DFT results

When an interstitial nickel atom in zinc-blende silicon carbide is calculated with r2SCAN with HSE06 band edges (remark: a lower state may be missing), the ZPL energy for electron capture by the +1 charge state is 1.54 eV, the E_rel (e⁻ capture at q = +1) is 0.21 eV, the mean phonon energy Eph for capture of an electron by the +1 charge state is 94 meV, the lower-bound Huang-Rhys factor for capture of an electron by the defect with charge +1 is 2.2, the classical energy barrier to non-radiative electron capture by the defect in charge state +1 is 2.16 eV and the luminescence band width at 300 K for capture of an electron by the defect with charge +1 is 0.34 eV.
When N(O) substitutional point defect at the 180° domain wall with (010) wall plane in FE orthorhombic Pca2_1 HfO2 (defect of charge -1 at the 3-coordinated O site (0.25, 0.75, 0.25) in paraelectric parent coordinates, one per 53 Å² of wall, tetragonal pattern unreversed, polar layers unshifted) is calculated with HSE06 on r2SCAN+rVV10 geometries (remark: not checked against measurements; uncorrected for its images' field, which can attract the wall), the absolute domain-to-domain energy difference of the defect is 0.002 eV.
When interstitial C next to interstitial C in C in Fd-3m (charge +1, spin 1/2, about C2h symmetry, nucleus: C with 4 C at 1.52 to 1.65 Å, 2.44 Å from the atom with the most spin, mean of 2 alike) is calculated with HSE06 hybrid DFT, the smallest-magnitude principal value of the ¹³C hyperfine tensor is 7.17 MHz, the ¹³C hyperfine tensor eigenvalue with the second-largest absolute value is 7.64 MHz, the A(¹³C) principal value (largest in magnitude) is 12.9 MHz and the core contribution to A_iso(¹³C) is -0.58 MHz.
We ran transition-state theory with Eckart tunneling on ωB97M-V//ωB97X-D3(BJ) on vapor-phase SiCl2 insertion into a bond of SiCl(CH3)3 producing CH3SiCl(CH3)SiCl2CH3 (remark: this method missed its lab check on rates; may be far slower at low pressure) and found that its log10 k at 100 °C (high-pressure limit, k in cm³ molecule⁻¹ s⁻¹) is -31.8, its log10 k at 200 °C (high-pressure limit, k in cm³ molecule⁻¹ s⁻¹) is -28.4, its log10 k at 300 °C (high-pressure limit, k in cm³ molecule⁻¹ s⁻¹) is -26.1 and its log10 k at 400 °C (high-pressure limit, k in cm³ molecule⁻¹ s⁻¹) is -24.5.
When a fluorinated m-HfO2(-111) slab with 18.3 F atoms per nm² of surface is calculated with HSE06 ΔSCF on r2SCAN+rVV10 geometries (remark: its lab check passed, but had no case like this; the surface is metastable, as it has a lower form; its calibration, in a metal, may not carry over), the Hf 4f7/2 binding energy (interior line, about 5 Å deep, referenced to the vacuum level, calibrated to one measured line) is 23.90 eV.
We ran harmonic transition-state theory on rev-vdW-DF2 on cyclo[C(CHCH3)CHCHCHCH]* → cyclo[C(CHCH2)CHCHCHCH]* + H* on Al/Ir-terminated IrAl(110) (remark: this method missed its lab check on barriers) and found that its decadic logarithm of the forward rate coefficient in s⁻¹ at 200 °C is 7.1, its decadic logarithm of the forward rate coefficient in s⁻¹ at 300 °C is 7.9, its decadic logarithm of the forward rate coefficient in s⁻¹ at 400 °C is 8.6, its log10 kb (s⁻¹ per site, unit coverages) at 300 °C is 3.9 and its log10 γ at 300 °C, γ = reaction probability per gas-surface collision is 0.0.
When the etch reaction InF3(s) + H2(g) → InHF2(g) + HF(g) of InF3(s) in R-3c is calculated with rev-vdW-DF2//r2SCAN+rVV10 (remark: only r2SCAN+rVV10 has a lab check's verdict), the overall reaction energy per atom removed is 2.97 eV.
We ran r2SCAN on r2SCAN+rVV10 geometries on an Al atom (bonded to 3 N, and to N of the surface) of intact adsorbed Al(NMe2)3 on β-Si3N4(0001) with 6.0 NH2 and 6.0 NH per nm² (coverage 0.67 per nm²) and found that its Bader charge on Al in the ground state is 2.42 e, its Bader charge of Al with the core hole (hole charge included) is 2.75 e and its extra electrons in the adsorbate's Bader volumes with the core hole relative to the ground state (overestimate of charge transfer) is 0.18.